Computed values

When tetragonal intermetallic Na2NdPd2 (P4/mbm, tetragonal) (face: (0 0 1)) is calculated with r²SCAN, with faces that a learned potential relaxed and DFT didn't, the E_f (5 nm NP, from slabs relaxed by MLIP, not DFT) is -0.070 eV/atom.

When rhombohedral W2TeSe3 (R3m, rhombohedral) is calculated with G0W0 with spin-orbit coupling, the calculated VBM–CBM gap is 1.25 eV.

When Ca16AuTi15O46(O2) (P1) is calculated with r²SCANh, the mass per unit volume is 4.28 g cm⁻³ and the formation energy ΔE_cp relative to the most competing phases is 45 meV atom⁻¹.

When trigonal Ti2Hg4Te3S (P3m1, trigonal) (ISPIN = 1) is calculated with r2SCAN, the mass per unit volume is 8.22 g cm⁻³, the E_coh is 2.67 eV/atom and the DOS at the Fermi level is 0.364 per eV per atom.

When orthorhombic lithium protactinium tantalum oxide LiPa2TaO8 (C2221, orthorhombic) is calculated with r2SCAN, the net magnetic moment μ is 0.00 Bohr magnetons per atom.

We ran HSE06 on orthorhombic TaO5As (Pca21, orthorhombic) and found that its calculated VBM–CBM gap is 5.37 eV.

We ran r²SCAN+rVV10 on ottemannite ditin trisulfide and found that its compression modulus is 30 GPa.

We ran r2SCAN on the (100) surface of TaNb8Te (P21/c) (slab: large) and found that its E_ads(F) from r2SCAN is -1.10 eV.

When tetragonal calcium yttrium nickel silicide CaYNi4Si4 (P4mm, tetragonal) is calculated with r2SCAN, the net magnetic moment μ is 0.00 Bohr magnetons per atom.

We ran HSE06+TS (on r²SCAN+rVV10's structures) on Sn3Sb2Te3 (R3m) (scheme: MBD-FI, parts: layers) and found that its HSE06 exfoliation energy E_exf with TS dispersion correction is 38.7 meV/Å^2.

When tetragonal Ag2ZnSnS4 (AZTS) (I-4, tetragonal) is calculated with r2SCAN, the mass per unit volume is 4.77 g cm⁻³, the formation energy ΔE_cp relative to the most competing phases is -12 meV atom⁻¹ and the E_coh is 3.28 eV/atom. Experiment gives it a density of 4.822 g/cm³ (pirquitasite, calculated from X-ray cell, X-ray diffraction).

When orthorhombic ThTeS (Pnma, orthorhombic) is calculated with r2SCAN, the mass per unit volume is 8.13 g cm⁻³, the formation energy ΔE_cp relative to the most competing phases is -86 meV atom⁻¹ and the E_coh is 5.66 eV/atom.

We ran r²SCAN+rVV10 on monoclinic NbMg6Sb2N9 (C2/m, monoclinic) and found that its mass per unit volume is 5.32 g cm⁻³, its formation energy ΔE_cp relative to the most competing phases is 22 meV atom⁻¹ and its E_coh is 4.50 eV/atom.

When rhombohedral uranium zirconium phosphide U3Zr4P8 (R-3m, rhombohedral) is calculated with r2SCAN, the net magnetic moment μ is 0.44 Bohr magnetons per atom.

When hexagonal intermetallic WRu3 (P-6m2, hexagonal) is calculated with r2SCAN, the ΔE_f is 0.08 eV/atom.

We ran r2SCAN on tetragonal silver bismuth fluoride Ag5BiF8 (I-4m2, tetragonal) and found that its mass per unit volume is 7.21 g cm⁻³, its formation energy ΔE_cp relative to the most competing phases is 7 meV atom⁻¹ and its E_coh is 3.26 eV/atom.

We ran TASK on Zr3O3N2 (Cmcm) and found that its calculated difference between the minimum direct gap and the fundamental gap with the TASK functional is 0.15 eV.

When the (0001) face of hexagonal WScCN (P63mc, hexagonal) is calculated with r2SCAN, the surface energy γ is 3.13 J/m2.

When rhombohedral scandium telluride Sc3Te4 (R-3m, rhombohedral) is calculated with r²SCAN+rVV10, the mass per unit volume is 5.37 g cm⁻³, the E_coh is 4.59 eV/atom and the DOS at the Fermi level is 0.341 per eV per atom.

We ran r²SCAN+rVV10 on monoclinic Ga2CuLi4SbS8 (Pc, monoclinic) and found that its ΔE_f is -0.96 eV/atom.

When monoclinic cesium platinum gallium sulfide Cs6PtGa4S10 (C2/m, monoclinic) is calculated with r2SCAN, the average volume per atom is 33.0 Å³ per atom.

We ran r2SCAN on hexagonal titanium mercury lead boride Ti11Hg2Pb2B16 (P-6m2, hexagonal) and found that its average volume per atom is 11.4 Å³ per atom.

We ran r2SCAN on orthorhombic Zn11Mg6As2Te14 (Fmm2, orthorhombic) and found that its calculated VBM–CBM gap is 1.04 eV.

When orthorhombic CaYAlO4 (calcium yttrium aluminate) (Aem2, orthorhombic) is calculated with r2SCAN, the self-trapping energy E_ST of a hole is 0.49 eV and the self-trapped hole level depth is 1.94 eV.